Calculations on ZrTa2AlC2 in P63/mmc with r2SCAN yield a L* value of 75, an a* coordinate in CIELAB color space of 0.00, a CIELAB b* of 2 and a chroma C* of 2.
With r2SCAN, we obtain for MnNi7 intermetallic in Fm-3m a C11 of 286 GPa, a C12 of 163 GPa and a C44 of 144 GPa.
Calculations on NaAgUS3 (sodium silver uranium sulfide) in P21/m with r2SCAN yield an avg. Bader vol. (Na) of 9.6 Å³, an avg. Bader vol. (Ag) of 21.5 Å³, an avg. Bader vol. (U) of 19.7 Å³ and an avg. Bader vol. (S) of 31.0 Å³.
Calculations on Mg2Rh4Zn2B (magnesium rhodium zinc boride) in I4/mmm with r2SCAN yield a cell volume per atom of 14 Å³ per atom.